Simulation summary

At the Boltzmann transport at a constant relaxation time (r2SCAN's bands fitted to HSE06's, with spin-orbit coupling) level, ordered PbTe0.5S0.5 in No. 166 (temperature: 600, bands: hse06) shows a Seebeck coefficient without doping at 600 K of -49 μV/K.